{"compound": "Tl2SnPbS3", "space_group": "Cm, monoclinic", "method": "CAM-B3LYP", "remark": "doubtful: it includes the strain energy of another functional's geometry", "excess enthalpy over a mechanical mixture of C2/m Tl2Pb2S3 and C2/m Tl2Sn2S3 [meV per atom]": -1.376}